First-principles data

| Formula | Space group | Case | Theory | Remark | Result |
|---|---|---|---|---|---|
| hfac⁺ (rearranged) + Pd(OH) + 2 e⁻ dissociative-ionization channel of e⁻ + Pd(OH)(hfac) in the gas phase | - | hfac: hexafluoroacetylacetonato | B2GP-PLYP-D3(BJ)//ωB97X-D3(BJ) | not checked against measurements | thermochemical threshold Eth(0 K) 13.16 eV |
| a single Zn adatom on Nb(110) | - | - | r²SCAN+rVV10 | this method missed its lab check on barriers | adatom migration barrier for hopping in the most favorable direction 0.141 eV |
| amorphous indium gallium zinc oxide with an atomic ratio of In:Ga:Zn = 2:1:2 | - | O atom (bonded to 1 In, 1 Ga and 1 Zn; 3.16 Å from the defect) at an O vacancy holding one H (charge -1; as H on metal; the missing O was bonded to 2 In and 2 Zn; nearest metals In at 2.0 Å, Zn at 2.0 Å, In at 2.1 Å, Zn at 2.3 Å and Ga at 3.4 Å) | DFT (r2SCAN) | such values missed their lab check; a learned potential made the glass; it may ionize in a larger cell; metals trap two of the electrons, and in HSE06 such forms are almost never as stable as charge +1 | ¹⁷O C_Q 4.88 MHz; EFG asymmetry parameter η 0.08 |
| the reaction CH3OH* → CH3* + OH* on Ru(10-15) precovered with 1.8 (Cp) per nm² | - | 1.69 nm² cell | r²SCAN+rVV10//rev-vdW-DF2 | not checked against measurements | ΔE_rxn (species adsorbed separately) -1.85 eV |
| germanium-I | - | Fᵢ-Si_Ge associate, at the measured lattice, charge +1, C1 symmetry, local vibrational mode: the 3rd highest of 4, an asymmetric Ge-Si-Ge stretch | DFT (r2SCAN) | - | Δω_harm (²⁸Si→³⁰Si at defect Si) -11.0 1/cm |
| Ga₂O₃ with an amorphous structure | - | Ga atom (bonded to 5 O; 2.48 Å from the defect) at interstitial H (charge -1; as a hydroxyl; nearest metals Ga at 2.5 Å, Ga at 2.6 Å, Ga at 2.9 Å, Ga at 3.2 Å and Ga at 3.2 Å) | DFT (r2SCAN) | such values missed their lab check; a learned potential made the glass; it may ionize in a larger cell; metals trap two of the electrons | ⁷¹Ga quadrupolar coupling constant C_Q -23.5 MHz; EFG asymmetry parameter η 0.15 |
| gas-phase protonolysis Ir(acac)(cod) + H₂O₂ → Ir(OOH)(cod) + Hacac | - | Hacac: acetylacetone (enol), acac: acetylacetonate, cod: 1,5-cyclooctadiene | PBE0-D3(BJ)//ωB97X-D3(BJ) | the same calculation in ωB97M-V missed its lab check on activation energies; the saddle lies below the separated products | enthalpy of activation at 298 K (singlet pathway, from separated reactants) 36.9 kJ mol⁻¹ |
| individual Ni adatom on Ir(111) at +3% (tensile) in-plane biaxial strain | - | - | r²SCAN+rVV10 | not checked against measurements | adatom migration barrier for hopping in the most favorable direction 0.362 eV |
| baddeleyite-type HfO2 | - | Tc dopant on a Hf site, charge -2, spin 1/2, about C1 symmetry, nucleus: Hf with 7 O at 2.00 to 2.25 Å, 3.28 Å from the atom with the most spin | PBEsol on HSE06 geometries | - | Voronoi spin population of the atom 0.001 electrons |
| gallium zinc oxide (amorphous, 1 Ga per 1 Zn) | - | O atom (bonded to 2 Ga and 1 Zn; 3.75 Å from the defect) at an O vacancy holding one H (charge +1; as H on metal; the missing O was bonded to 2 Ga and 1 Zn; nearest metals Ga at 1.8 Å, Ga at 1.9 Å, Zn at 2.6 Å, Zn at 2.9 Å and Ga at 3.3 Å) | LAK on r²SCAN geometries | such values missed their lab check; a learned potential made the glass | ¹⁷O C_Q 5.23 MHz |
| amorphous SiO2 with 4.1 OH per nm² | - | reaction O-H* + O-SiH2Me* → (O)2SiHMe* + H2 (later ligand exchange; following O-H* + SiH3Me → O-SiH2Me* + H2; the grafted Si is bonded to one O of the surface), 1.45 nm² cell | RPBE//r²SCAN+rVV10 | not checked against measurements; one patch of a glass that a learned potential made | energy of reaction to the separated products -0.66 eV; ΔE(ads. products), pre-desorption reaction energy -0.63 eV; E_des (product) -0.02 eV |
| 4H-silicon carbide | P6₃mc | Cᵢ-Cᵢ associate, net spin 0 μB at charge +2 and 1 μB at charge +1 | hybrid DFT (HSE06) | such values missed their lab check | relaxation energy in charge state +2, from the equilibrium geometry of charge state +1 0.49 eV; HR factor, q = +2, starting at the q = +1 geometry 6.4; effective phonon energy at charge +2, +2/+1 configuration coordinate 72 meV; relaxation energy in charge state +1, from the equilibrium geometry of charge state +2 0.64 eV; HR factor, q = +1, starting at the q = +2 geometry 6.9; effective phonon energy at charge +1, +2/+1 configuration coordinate 89 meV |
| bare zinc-blende ZnS(110) | - | Br atom (bonded to Zn of the surface; accepting an H bond from S) of reacted HBr (split into Br (on Zn) and H (on S)), coverage 0.82 per nm² | HSE06 ΔSCF on r²SCAN+rVV10 geometries | its lab check passed, but had no case like this; other products may be lower | BE(Br 3d5/2) relative to E_vac of the surface prior to adsorption (single-line experimental calibration) 73.57 eV |
| β-Si3N4(0001) with 6.0 OH and 6.0 NH per nm² | - | reaction O-H* + AlMe3 → O-AlMe2* + CH4 (first ligand exchange), 1.50 nm² cell | r²SCAN+rVV10 | - | product bond length r(Al–O) for the newly formed bond 1.73 Å |
| gaseous Co(CO)(NO)(thf) | - | name: carbonyl(nitrosyl)(tetrahydrofuran)cobalt | binary-encounter-Bethe (BEB) theory on G0W0 levels//ωB97X-D3(BJ) | not checked against measurements; spin-contaminated | electron-impact ionisation rate coefficient for Maxwellian electrons at kT = 2 eV 9.4e-16 m³/s; electron-impact ionisation rate coefficient for Maxwellian electrons at kT = 3 eV 5.4e-15 m³/s; electron-impact ionisation rate coefficient for Maxwellian electrons at kT = 5 eV 2.9e-14 m³/s; electron-impact ionisation rate coefficient for Maxwellian electrons at kT = 10 eV 1.5e-13 m³/s |
| NiSi2 | Fm-3m | fluorite-type structure, in tension along [111], other stresses relaxed | DFT (PBEsol) | past the first instability in r2SCAN | true tensile stress σ at ε = 27.5% 25.1 GPa; true tensile stress σ at ε = 30% 24.3 GPa |